First-principles data

We ran r2SCAN on HSE06 geometries on Li substituting for Mg in periclase (magnesium oxide) (charge +1, spin 1, about Cs symmetry, nucleus: O with 6 Mg at 2.06 to 2.13 Å, 2.95 Å from the atom with the most spin, mean of 2 alike) (remark: HSE06, which gave the structure, may spread the hole too far) and found that its ¹⁷O nuclear quadrupole coupling e²Qq/h is -0.62 MHz and its ∫(ρ↑ − ρ↓) dV over the atom's Voronoi cell is 0.036 electrons.

We ran r2SCAN on HSE06 geometries on F substituting for O neighboring Nb substituting for Zr in monoclinic zirconia (P21/c) (charge 0, spin 1, on the O site with 3 Zr at a mean 2.09 Å, about C1 symmetry, nucleus: O with 3 Zr at 2.14 to 2.24 Å and 1 Nb at 2.18 Å, 2.18 Å from the atom with the most spin) and found that its ¹⁷O nuclear quadrupole coupling e²Qq/h is -1.44 MHz and its ∫(ρ↑ − ρ↓) dV over the atom's Voronoi cell is 0.057 electrons.

We ran PBEsol on HSE06 geometries on La on Al's site next to Si on Al's site in alpha-Al2O3 (R-3c) (charge 0, spin 1/2, about C1 symmetry, nucleus: O with 1 Si at 1.72 Å and 3 Al at 1.92 to 2.09 Å, 1.72 Å from the atom with the most spin) (remark: this charge is never the stable one; the sign means little, as η is near 1) and found that its ¹⁷O nuclear quadrupole coupling e²Qq/h is 2.89 MHz.

We ran r2SCAN on HSE06 geometries on Lu on Hf's site next to Zr on Hf's site in monoclinic HfO2 (P21/c) (charge 0, spin 1/2, about C1 symmetry, nucleus: O with 2 Hf at 2.00 to 2.09 Å and 1 Lu at 2.14 Å, 2.86 Å from the atom with the most spin) and found that its ¹⁷O nuclear quadrupole coupling e²Qq/h is 1.20 MHz and its ∫(ρ↑ − ρ↓) dV over the atom's Voronoi cell is 0.041 electrons.

We ran r2SCAN on HSE06 geometries on Cu substituting for Zn neighboring Li substituting for Zn in wurtzite zinc oxide (P63mc) (charge -1, spin 1/2, about Cs symmetry, nucleus: O with 1 Cu at 1.86 Å, 2 Zn at 1.94 Å and 1 Li at 2.03 Å, 1.86 Å from the atom with the most spin) and found that its ¹⁷O nuclear quadrupole coupling e²Qq/h is 3.63 MHz and its ∫(ρ↑ − ρ↓) dV over the atom's Voronoi cell is 0.155 electrons.

We ran r2SCAN on HSE06 geometries on N on O's site next to P on Si's site in HfSiO4 (I41/amd) (charge +1, spin 1/2, about Cs symmetry, nucleus: O with 1 P at 1.54 Å and 2 Hf at 2.21 to 2.36 Å, 2.66 Å from the atom with the most spin, mean of 2 alike) and found that its ¹⁷O nuclear quadrupole coupling e²Qq/h is -5.21 MHz and its ∫(ρ↑ − ρ↓) dV over the atom's Voronoi cell is 0.031 electrons.

We ran r2SCAN on HSE06 geometries on F on O's site next to S on O's site in alpha-quartz SiO2 (P3221) (charge 0, spin 1/2, about C1 symmetry, nucleus: O with 2 Si at 1.60 to 1.61 Å, 2.97 Å from the atom with the most spin) (remark: this charge is never the stable one) and found that its ¹⁷O nuclear quadrupole coupling e²Qq/h is -5.50 MHz and its ∫(ρ↑ − ρ↓) dV over the atom's Voronoi cell is 0.082 electrons.

We ran r2SCAN on HSE06 geometries on Hg substituting for Sn in tetragonal rutile tin dioxide (charge +1, spin 1/2, about C2h symmetry, nucleus: O with 2 Sn at 2.03 to 2.04 Å and 1 Hg at 2.21 Å, with the most spin, mean of 2 alike) and found that its ¹⁷O nuclear quadrupole coupling e²Qq/h is 8.44 MHz and its ∫(ρ↑ − ρ↓) dV over the atom's Voronoi cell is 0.284 electrons.